| compound | space group | functional | highest zone-centre vibrational wavenumber excluding the longitudinal-optical (LO) shift [cm^-1] | position of the strongest Raman peak between 120 and 400 cm⁻¹ [cm^-1] | Raman scattering efficiency of the strongest peak in the 120–400 cm⁻¹ range [10⁻⁹ per cm and steradian] | total Raman dS/dΩ (non-LO modes, 120–400 cm⁻¹) [10⁻⁹ per cm and steradian] | area of the dominant Raman band in the 120–400 cm⁻¹ window normalised to the whole-spectrum area [%] |
|---|---|---|---|---|---|---|---|
| NaYBr₄ | P2/c, monoclinic | DFT (r2SCAN) | 212 | 153 | 59.6 | 121.8 | 19 |